{"compound": "BiSc(BO3)2", "space_group": "R-3, no. 148", "system": "Sn-for-Bi substitution", "method": "hybrid DFT (HSE06)", "trap level Et − Ev (+/-) [eV]": 2.69, "trap depth Ec − Et (+/-) [eV]": 2.44}
{"compound": "Bi8Se9", "space_group": "R-3m", "system": "dilute Sr solute", "method": "r2SCAN+rVV10", "remark": "it replaces Bi", "E_sol at the solubility limit [eV]": 0.27, "ΔV [Å³ per solute atom]": 0.4}
{"compound": "LaPtGe", "space_group": "I41md, no. 109", "system": "(001)-oriented surface, La termination above Ge", "method": "DFT (r2SCAN)", "work function [eV]": 2.53}
{"compound": "SrPdP", "space_group": "P63/mmc", "system": "neutral P vacancy, P-rich", "method": "DFT (r2SCAN)", "formation energy [eV]": 2.72}
{"compound": "Ba3ZnNb2O9", "space_group": "P-3m1, no. 164", "system": "K-for-Ba substitution, 2d (1/3, 2/3, z) with z = 0.34", "method": "r2SCAN with HSE06 band edges", "unpaired electron count at charge +1": 0.00, "unpaired electron count at charge 0": 1, "unpaired electron count at charge -1": 0.00}
{"compound": "HfAg", "space_group": "P4/nmm", "system": "(100) surface, ending in half a plane of HfAg over HfAg", "method": "DFT (r2SCAN)", "work function [eV]": 3.44}
{"compound": "ErCu2Si2", "space_group": "I4/mmm, no. 139", "system": "(101)-oriented surface, a half-occupied layer of Er termination above Cu", "method": "DFT (r2SCAN)", "surface relaxation Δz of the outer Er atoms (relative to the slab center, outward positive) [Å]": -0.31}
{"compound": "AgMnInTe3", "space_group": "Cm, no. 8", "system": "(010)-oriented surface, AgMnInTe3 termination above AgMnInTe3, from the bulk band edges", "method": "r2SCAN+rVV10", "electron affinity (EA) [eV]": 4.30}